First-principles data

Compound, System, Theory, Remark, Result
amorphous oxide with a metal composition of In:Ga:Zn = 1:1:2, "O atom (bonded to 2 In, 1 Ga and 1 Zn at 1.85 to 2.31 Å), melt-quench model no. 1, without defects", r2SCAN meta-GGA, such values missed their lab check; a learned potential made the glass, ¹⁷O quadrupolar coupling constant C_Q -2.82 MHz; asymmetry parameter of the nuclear quadrupole interaction 0.73
amorphous oxide with a metal composition of In:Ga:Zn = 10:1:1, "O atom (bonded to 2 In, 1 Ga and 1 Zn at 1.97 to 2.21 Å), melt-quench model no. 2, without defects", HSE06 on r²SCAN geometries, such values missed their lab check; a learned potential made the glass, ¹⁷O quadrupolar coupling constant C_Q -3.24 MHz
amorphous oxide with a metal composition of In:Ga:Zn = 1:3:6, "O atom (bonded to 1 In, 1 Ga and 1 Zn at 1.80 to 2.14 Å), melt-quench model no. 2, without defects", r2SCAN meta-GGA, such values missed their lab check; a learned potential made the glass, ¹⁷O quadrupolar coupling constant C_Q 5.24 MHz; asymmetry parameter of the nuclear quadrupole interaction 0.41
amorphous oxide with a metal composition of In:Ga:Zn = 2:1:1, "O atom (bonded to 2 In and 1 Ga; 3.98 Å from the defect) at interstitial H (charge -1; as a hydroxyl; nearest metals Ga at 2.4 Å, Zn at 2.5 Å, In at 2.6 Å, Zn at 2.7 Å and Ga at 3.1 Å)", LAK on r²SCAN geometries, "such values missed their lab check; a learned potential made the glass; metals trap two of the electrons, and in HSE06 such forms are almost never as stable as charge +1; includes a lasting rearrangement of the glass", ¹⁷O quadrupolar coupling constant C_Q 4.26 MHz
amorphous In-Zn oxide (In:Zn = 1:1), "O atom (bonded to 3 In and 1 Zn; 2.85 Å from the defect) at an O vacancy (charge 0; the missing O was bonded to 1 In and 3 Zn; nearest metals In at 1.5 Å, Zn at 1.7 Å, Zn at 2.4 Å, Zn at 2.4 Å and In at 3.4 Å)", LAK on r²SCAN geometries, such values missed their lab check; a learned potential made the glass, ¹⁷O quadrupolar coupling constant C_Q 1.78 MHz
amorphous In-Ga-Zn oxide (In:Ga:Zn = 1:3:2), "O atom (bonded to 1 In and 2 Ga; 3.00 Å from the defect) at an O vacancy (charge 0; the missing O was bonded to 1 In, 1 Ga and 2 Zn; nearest metals Ga at 1.4 Å, Zn at 1.4 Å, In at 2.5 Å, Zn at 2.7 Å and Zn at 3.4 Å)", r2SCAN meta-GGA, such values missed their lab check; a learned potential made the glass, ¹⁷O quadrupolar coupling constant C_Q 5.92 MHz; asymmetry parameter of the nuclear quadrupole interaction 0.39
amorphous gallium-zinc oxide (2:1 Ga:Zn), "O atom (bonded to 2 Ga and 1 Zn; 2.53 Å from the defect) at an O vacancy holding two H (charge +2; as one H on metal and a hydroxyl; the missing O was bonded to 3 Ga; nearest metals Ga at 1.6 Å, Ga at 2.0 Å, Ga at 2.3 Å, Zn at 3.1 Å and Ga at 3.2 Å)", r2SCAN meta-GGA, such values missed their lab check; a learned potential made the glass, ¹⁷O quadrupolar coupling constant C_Q 5.70 MHz; asymmetry parameter of the nuclear quadrupole interaction 0.78
low-density a-InGaZnO4 (ρ = 5.53 g/cm³), "O atom (bonded to 1 In, 1 Ga and 1 Zn at 1.82 to 2.08 Å), melt-quench model no. 7, without defects", HSE06 on r²SCAN geometries, "such values missed their lab check; a learned potential made the glass; the sign means little, as η is near 1", ¹⁷O quadrupolar coupling constant C_Q -4.63 MHz
amorphous indium-zinc oxide (1:2 In:Zn), "O atom (neighbours Zn at 2.00 Å (which has 4 O), In at 2.05 Å (5 O), In at 2.10 Å (5 O); 2.54 Å from the defect) at an O vacancy holding one H (charge +1; as H on metal; the missing O was bonded to 2 In and 2 Zn; nearest metals Zn at 2.0 Å, Zn at 2.1 Å, In at 2.1 Å, In at 2.4 Å and Zn at 3.4 Å)", HSE06 on r²SCAN geometries, such values missed their lab check; a learned potential made the glass, ¹⁷O quadrupolar coupling constant C_Q 5.90 MHz; asymmetry parameter of the nuclear quadrupole interaction 0.56
amorphous indium-gallium oxide (1:1 In:Ga), "O atom (neighbours In at 2.14 Å (which has 5 O), In at 2.19 Å (6 O), In at 2.23 Å (6 O), In at 2.26 Å (6 O); 2.36 Å from the defect) at an O vacancy (charge +2; the missing O was bonded to 2 In and 1 Ga; nearest metals In at 2.1 Å, Ga at 2.5 Å, In at 2.6 Å, In at 3.2 Å and In at 3.3 Å)", HSE06 on r²SCAN geometries, such values missed their lab check; a learned potential made the glass; includes a lasting rearrangement of the glass, ¹⁷O quadrupolar coupling constant C_Q -2.03 MHz; asymmetry parameter of the nuclear quadrupole interaction 0.13
amorphous In-Ga-Zn oxide (In:Ga:Zn = 5:1:6), "O atom (bonded to 2 In and 2 Zn at 1.97 to 2.33 Å), defect-free, quenched sample 2", HSE06 on r²SCAN geometries, "such values missed their lab check; a learned potential made the glass; the sign means little, as η is near 1", ¹⁷O quadrupolar coupling constant C_Q 2.29 MHz
amorphous indium-zinc oxide (1:3 In:Zn), "O atom (bonded to 1 In and 3 Zn; 3.11 Å from the defect) at interstitial H (charge -1; as a hydroxyl; nearest metals In at 2.4 Å, Zn at 2.5 Å, Zn at 2.6 Å, Zn at 2.8 Å and Zn at 2.9 Å)", HSE06 on r²SCAN geometries, "such values missed their lab check; a learned potential made the glass; it may ionize in a larger cell; metals trap two of the electrons, and in HSE06 such forms are almost never as stable as charge +1; includes a lasting rearrangement of the glass", ¹⁷O quadrupolar coupling constant C_Q -1.85 MHz